compound & space group & case & theory & remark & result \\
\hline
Hg$_{5}$S$_{3}$Te$_{2}$(11$\bar{2}$0) slab & R3m & d$_{slab}$ = 6.6 Å & DFT (PBE) & - & ionization potential 5.49 eV \\
ZrTi$_{2}$N$_{3}$(110) slab & I4/mmm & d$_{slab}$ = 6.5 Å & DFT (r2SCAN) & - & work function 2.42 eV \\
BaSrZrSnO$_{6}$ & F$\bar{4}$3m & - & DFT (PBE) & doubtful: the cell and its end members may not have kept one structure & alloy formation enthalpy from the Fm$\bar{3}$m parent compounds Ba$_{2}$ZrSnO$_{6}$ and Sr$_{2}$ZrSnO$_{6}$ 3.399 meV per atom \\
LiAuI$_{4}$ & P2$_{1}$/c & two-dimensional structure, 2 ML & r2SCAN+D3(BJ) & - & EA 5.52 eV \\
WSeS & P-3m1 & sheet, 3 layers & optB88-vdW & doubtful & EA 3.80 eV \\
Ge$_{2}$BiSbTe$_{5}$ & Cm & - & hybrid DFT (HSE06) & doubtful: the gap is so narrow that the bands may be crossed or inverted & calculated lowest direct bandgap 0.401 eV \\
MgZn$_{4}$S$_{5}$(11$\bar{2}$0) slab & R3m & d$_{slab}$ = 5.7 Å & DFT-LDA & - & EA 3.75 eV \\
CdPb & R-3m & - & DFT (PBEsol) & - & atomic volume 26.2 Å³/atom \\